In2O3:I (Ia-3, [I] = 9.5×10²⁰ cm⁻³, 2.08% of O sites), neutral dopants arranged periodically, fixed undoped r2SCAN cell, without spin-orbit interaction; LAK on r2SCAN geometries (remark: not checked against measurements); theoretical mean energy of the second-lowest impurity band in the gap relative to the VBM: 0.57 eV; theoretical lowest energy of the second-lowest impurity band in the forbidden gap, measured from the valence-band maximum: 0.56 eV; theoretical upper edge of the second-lowest dopant-induced band in the band gap above the valence-band maximum: 0.59 eV; filling fraction of the second-lowest in-gap impurity band: 100 %; localisation on I of the next-to-lowest impurity band in the gap: 23 %; I-neighbor weight of the next-to-lowest impurity band in the gap: 4 %
CH3I on the Ni/Si-terminated NiSi(010) surface (b < a < c setting); RPBE//rev-vdW-DF2 (remark: the same calculation in rev-vdW-DF2 missed its lab check); E_ad (negative = bound): -0.02 eV; formation energy referenced to gas-phase CH4, HI and H2: 0.71 eV
antipolar ZrO2 (orthorhombic, Pbca, No. 61) with site occupancies of 12.5% V (cation) and 6.25% N (anion), zero stress, one Zr28V4O60N4 special quasirandom structure (SQS); HSE06 on r2SCAN+rVV10 geometries (remark: not checked against measurements; the polar phase is strongly distorted; a more distorted form of the stress-free polar phase is lower); offset of the highest occupied level from that of the polar Pca2_1 phase, aligned at the anions: -0.13 eV; lowest unoccupied level relative to that of the polar Pca21 phase, aligned at the anions: -0.18 eV
bare monoclinic HfO2(-111), one impact of a neutral 50 eV Ar atom, incident at 75° from the normal, on a line that passes 0.52 Å from O at the top and 1.84 Å from Hf 0.9 Å below the top, slab at 0 K; PBEsol on r2SCAN geometries (remark: not checked against measurements; one trajectory, not a mean; too near zero to tell its sign); reaction energy for initial slab + free projectile → relaxed slab + outgoing species at rest: -0.02 eV
rock salt ZnO with S on 2.08% of the anion sites, no external stress, supercell composition Zn48O47S; DFT-LDA (remark: not checked against measurements); cell length a: 4.231 Å
wurtzite aluminum nitride, complex formed by zinc replacing aluminum and yttrium replacing aluminum, charge +1, spin 1, about C1 symmetry, nucleus: Zn with 4 N at 1.93 to 2.19 Å, part of the defect, 1.96 Å from the atom with the most spin; HSE; quadrupole coupling constant of ⁶⁷Zn: 41.4 MHz; EFG asymmetry parameter η: 0.72; N↑ − N↓ in the atom's Voronoi cell: 0.069 electrons; spin-up minus spin-down s occupation in the atom's PAW sphere: -0.022 electrons; site-projected net spin of p character (PAW sphere): 0.024 electrons; d-projected spin magnetization within the atom's PAW sphere: 0.075 electrons
hafnon (hafnium silicate), complex formed by yttrium replacing hafnium and aluminum replacing silicon, charge -1, spin 1/2, about Cs symmetry, nucleus: Y with 8 O at 2.17 to 2.40 Å, part of the defect, 2.28 Å from the atom with the most spin; DD-PBE0 on HSE06 geometries; N↑ − N↓ in the atom's Voronoi cell: -0.004 electrons
β-silicon nitride (space group P6_3/m, No. 176), complex formed by a silicon antisite on the nitrogen site and carbon replacing nitrogen, charge +1, spin 1/2, on the N site with 3 Si at a mean 1.73 Å and the N site with 3 Si at a mean 1.73 Å, about C1 symmetry, nucleus: N with 3 Si at 1.69 to 1.75 Å, 3.04 Å from the atom with the most spin; PBEsol on HSE06 geometries (remark: this charge is never the stable one); ¹⁴N isotropic hyperfine coupling constant: 16.1 MHz; dipolar hyperfine coupling T of ¹⁴N (A∥ = A_iso + 2T): 4.65 MHz; ¹⁴N quadrupole coupling constant e²qQ/h: -1.61 MHz; N↑ − N↓ in the atom's Voronoi cell: 0.090 electrons
bond-switch-generated a-SiO2 of normal density, reaction Si-O + HBr → Si-Br + H-O of one molecule with one Si-O bond, product of attack on Si with 4 O ligands, at one bond of length 1.64 Å selected for a low TS, leaving O attached to 2 Si at 113° relative to the bond; r2SCAN+rVV10 (remark: the glass is a bond-switching model); atoms-in-molecules (AIM) charge on the Si undergoing attack: 3.14 e; partial charge (Bader) on the leaving O: -1.48 e; Bader charge of the molecule-derived Br: -0.66 e; Bader charge on the transferred H atom: 0.63 e
In-Ga-Zn oxide (amorphous, 2:3:1 metal atomic ratio), In atom (bonded to 6 O; 3.27 Å from the defect) at an O vacancy with one H 2.6 Å away (charge -1; as H on metal; the missing O was bonded to 3 In; the metals nearest to the vacant site are In at 1.5 Å, In at 2.0 Å, In at 2.3 Å, Ga at 3.1 Å and Zn at 3.2 Å); r²SCAN (remark: not checked against measurements; a learned potential made the glass; metals trap two of the electrons, and in HSE06 such forms are almost never as stable as charge +1; without the cell's charged background, about 0.2 eV higher per unit of positive charge; with the core hole its sign may differ); initial-state In 1s binding energy relative to the average for indium in the defect-free film: -0.31 eV; initial-state indium 1s core-electron binding energy minus that of the same atom without the defect: -0.06 eV
zinc-blende indium phosphide (space group F-43m, No. 216), osmium replacing indium, charge +1, atom: P with 1 Os at 2.27 Å and 3 In at 2.64 Å, 2.3 Å from the defect; r²SCAN; net Bader charge on P in the ground state: -0.55 e; Bader charge difference Δq of P (defective minus pristine crystal): 0.27 e
Cl-terminated Si0.5Ge0.5(100)-(2×1) with one Cl per dimer atom, etch step H(g) → H (on the site's neighbour Si), with the surface's Si-Si parted (the first reaction of H• near the Ge-Si back bond of (*Ge)(*Si)(*SiCl)GeCl), near the site: one Si that starts bonded to Si at 2.35, Si at 2.37, Si at 2.38 and Ge at 2.41 Å, 1.22 nm² cell; r2SCAN+rVV10 (remark: this method missed its lab check on barriers; another bond may react more easily; one random arrangement of the alloy; semilocal DFT tends to lower or remove radicals' barriers; the saddle may be that of another motion); activation barrier relative to the adsorbed reactants: 0.02 eV; ΔE‡ measured from the separated reactants: -0.05 eV; ΔE‡_rev: 0.99 eV; overall energy barrier (largest rise from any state to a later one): 0.02 eV
Si28B6P4O75 model of BPSG with three B and two P for every 14 Si, reaction P-O + HBr → P-Br + H-O of one molecule with one P-O bond, at a 1.58 Å scissile bond chosen as representative, where the attacked phosphorus has 4 O ligands and the leaving oxygen binds 1 B and 1 P at 140° to the bond; r2SCAN+rVV10 (remark: the glass is a bond-switching model; the highest of 2 saddles); theoretical zone-centre energy gap of the cell at the reaction's saddle point: 3.89 eV
aqueous acid–base equilibrium [TaF2(OH)3(H2O)] ⇌ H⁺ + [TaOF2(OH)2(H2O)]⁻; ωB97M-V/SMD//B3LYP-D4 with 12 explicit outer waters (remark: this method missed its lab check; the method's mean absolute error on like measurements is 1.6 log units); acid dissociation constant (pKa) at 25 °C: 3.1; Δ_rG⦵(25 °C): 17.6 kJ/mol
fluorine substituting for oxygen in amorphous InGaZnO4 generated with a cooling rate of 3 K/ps; DD-PBE0 (remark: a learned potential made the glass; not checked against measurements; a lower hop is often missed; one hop doesn't show how mobile it is); SD of the lowest hop barrier over sites, F hopping at charge +1: 0.71 eV
pristine α-Al2O3(0001), ordered monolayer of the phosphonic acid C11H26NO3P (R-PO(OH)2 → RPO3H* + H*, R = 11-aminoundecyl, H* on a surface anion), 2.56 × 10¹⁴ molecules/cm², 1 per cell; r2SCAN+rVV10 on rev-vdW-DF2 geometries (remark: not checked against measurements; protons moved, so the layer isn't quite the equation's product; includes a rearrangement of the surface); SAM formation energy per molecule vs the unfunctionalized surface and gas-phase precursor (negative if exothermic): -5.45 eV